Computed values

tetragonal CsKIn$_{2}$Pb$_{2}$ [P4mm] / PBEsol / lattice constant a 4.926 Å / lattice constant c 9.120 Å / density 6.124 g/cm³ / mean distance to the nearest neighbour 3.284 Å